First-principles data

| Crystal | Space group | System | Theory | Calculated max. energy gap near E_F [eV] | Calculated E_gap (HOMO-LUMO) [eV] | Total magnetization of the cell [μB] |
|---|---|---|---|---|---|---|
| Cs₃SO₄F | No. 215 | Hᵢ×, 36-atom supercell | DSH | 7.665 | 7.665 | 1 |